DFT results

At the DFT (LDA) level, a neutral N vacancy (site 3 of 3) in B3N2P (space group C222) (24-atom cell) shows a calculated largest energy gap near the Fermi level of 0.313 eV and a calculated ε(lowest unoccupied) − ε(highest occupied) of 0.000 eV.